When Mn at the Mg position in tetragonal AuSc2Mg [#123] (substituted fraction x = 1/8) is calculated with HSE, the D(E) averaged from about 0.4 eV below to about 0.4 eV above E_F is 0.345 states/eV per atom. When orthorhombic ordered LaZn3Si0.5Ge0.5 [#38] is calculated with GGA-PBEsol, the D(E) averaged from about 0.4 eV below to about 0.4 eV above E_F is 0.286 states/eV per atom, the shear modulus (VRH average) is 56.93 GPa, the polycrystalline Young's modulus (Hill) is 140.1 GPa, the highest Gamma-point phonon wavenumber of the calculated cell is 327.6 cm^-1, the energy of mixing ΔE_mix (reference states: LaZn3Si and LaZn3Ge, both in space group I4mm) is -0.004 meV/atom and the ν (Hill average) is 0.231. We ran r²SCAN on Hf substituting for Zr in Zr2ZnGa3 [R-3m] (1 in 8) and found that its D(E) averaged from about 0.4 eV below to about 0.4 eV above E_F is 0.430 states/eV per atom. When a neutral Ni vacancy (6-fold site) in Ni2AgAl3 [P3m1] (24-atom cell) is calculated with mBEEF, the D(E) averaged from about 0.4 eV below to about 0.4 eV above E_F is 0.475 states/eV per atom. We ran GGA-PBEsol on the neutral N vacancy (next to 1 Nb, 1 Ta and 4 Zr) in orthorhombic ordered ZrTa0.25Nb0.75N2 [#38] (calculated in a cell of 32 atoms) and found that its D(E) averaged from about 0.4 eV below to about 0.4 eV above E_F is 0.392 states/eV per atom. When a neutral Sn-on-Ir antisite in tetragonal SnIr2Sc3 [#123] (calculated in a cell of 24 atoms) is calculated with r²SCAN, the D(E) averaged from about 0.4 eV below to about 0.4 eV above E_F is 0.409 states/eV per atom. When cubic Cu3AsSe4 [#215] is calculated with r²SCAN, the D(E) averaged from about 0.4 eV below to about 0.4 eV above E_F is 0.438 states/eV per atom. We ran r²SCAN+SOC on Li substituting for Pd in Ti6PdAu [Pm-3] (1 in 4) and found that its D(E) averaged from about 0.4 eV below to about 0.4 eV above E_F is 1.146 states/eV per atom.